Calculated properties

| crystal | symmetry | functional | remark | result |
|---|---|---|---|---|
| TiGaSb | P4/nmm | r²SCAN | - | intraband plasma frequency 4.28 eV; Fermi velocity v_F (rms) 4.37 ×10⁵ m/s; ρ_0λ product 12.8 ×10⁻¹⁶ Ω m²; lowest plasma frequency ω_p 2.77 eV; ω_p,max 4.86 eV; ρλ along the most favorable axis 10.3 ×10⁻¹⁶ Ω m² |
| FeAl2S4 | #227 | r²SCAN | - | average volume per atom 18 A^3/atom |
| La3IrGa3 | #12 | r²SCAN | - | Ir–Ga nearest-neighbor distance 2.57 Å; smallest gallium–gallium separation d_min 2.60 Å; La–Ir nearest-neighbor distance 3.06 Å; La–Ga nearest-neighbor distance 3.16 Å |
| K2LiTaSe4 | #70 | r2SCAN+rVV10 | - | Bader partial charge averaged over K sites 0.84 e; Bader partial charge averaged over Li sites 0.87 e; Bader partial charge averaged over Ta sites 1.76 e; Bader partial charge averaged over Se sites -1.08 e |
| YAgSi | P21/m | r²SCAN | - | Fermi-level density of states 0.087 per eV per atom |
| KYAs2O7 | C2 | r²SCAN | - | conduction-band effective mass 0.55 m_e |
| CsTlSnS3 | #2 | r2SCAN+rVV10 | - | hull distance 9 meV atom⁻¹; cohesive energy 3.47 eV atom⁻¹; mass per unit volume 4.75 g/cm³; energy of formation including the spin-orbit interaction -0.805 eV atom⁻¹ |
| MnTeSe4 | #12 | r2SCAN+rVV10 | - | elastic modulus c11 33.8 GPa; elastic modulus c12 16.1 GPa; elastic modulus c13 22.1 GPa; elastic modulus c22 98.5 GPa; elastic modulus c23 24.5 GPa; elastic modulus c33 86.5 GPa |
| NaGaHfBr6 | #163 | r2SCAN+rVV10 | - | Bader partial charge averaged over Na sites 0.87 e; Bader partial charge averaged over Ga sites 0.72 e; Bader partial charge averaged over Hf sites 2.32 e; Bader partial charge averaged over Br sites -0.65 e |
| MoNi3Pt3 | #176 | r²SCAN | - | interband ε_2 at 3 eV 20; interband ε_2 at 5 eV 8.1 |
| Zr2MoIr | #225 | r²SCAN | - | bulk modulus K 187 GPa |
| CaAgNiF6 | #15 | r2SCAN+U | - | B/G 2.94; longitudinal wave speed c_L 4.73 km/s; v_t 2.29 km/s; average sound velocity 2.57 km/s; Debye temperature (Θ_D) 321 K; minimal lattice thermal conductivity (k_min) 0.91 W/m·K |
| SrAu6Ge | R-3m | r²SCAN | - | lightness in the CIE L*a*b* color space 83; redness (a*) 1; CIELAB b* (+ yellow, − blue) 2; C*_ab 3 |
| RbPaO2S | #99 | r2SCAN shifted to the HSE06 gap | - | n(0) 2.15; high-frequency dielectric constant 4.61; refractive index at 589 nm 2.24; static electronic birefringence 0.260; birefringence (λ = 589 nm) 0.344; Abbe number V_d 15 |
| NbNiAs2 | Pnma | r²SCAN | metallic, and in good metals electrons carry most of the heat | Wiedemann–Franz estimate of κ_e at T = 300 K 15 W/m·K; B/G 1.90; longitudinal wave speed c_L 5.78 km/s; v_t 3.22 km/s; average sound velocity 3.58 km/s; Debye temperature (Θ_D) 428 K; minimal lattice thermal conductivity (k_min) 1.1 W/m·K |
| Y2RuZnC | #123 | r²SCAN | - | bulk modulus K 117 GPa |